Formula, Symmetry, System, Functional, Remark, Formation enthalpy [eV]
HAl5O8, P63mc, "neutral O vacancy (site 3 of 4), 28-atom cell, from the pure elements", MACE-MPA-0+D3(BJ) (machine-learned potential), -, 7.92
Al1 Cu1 Ni1, #156, "neutral Al on the Ni site, vs. pure elements, 27 atoms/cell", RPBE, doubtful: it includes the strain energy of another functional's geometry, -0.38
Co6 Ta1 W1, #187, "neutral N interstitial defect, vs. pure elements, 24 atoms/cell", PBEsol, -, 0.31
Al1 Ga1 Sb2, #6, "neutral Li interstitial defect, vs. pure elements, 24 atoms/cell", WC, doubtful: it includes the strain energy of another functional's geometry, -0.03
Mg1 O2 Zn1, #156, "neutral Zn on the Mg site, vs. pure elements, 36 atoms/cell", optB88-vdW, doubtful: it includes the strain energy of another functional's geometry, 2.69
La1 Ni2 Si1, #166, "neutral La vacancy, vs. pure elements, 32 atoms/cell", r²SCAN, -, 3.52
La3 O6 Y1, #156, "neutral O vacancy (site 2 of 6), vs. pure elements, 30 atoms/cell", PBE, -, 6.16
Al1 As6 Ga1 In4, #1, "neutral In vacancy (site 1 of 4), vs. pure elements, 36 atoms/cell", PET-OMat-S (machine-learned potential), -, 2.95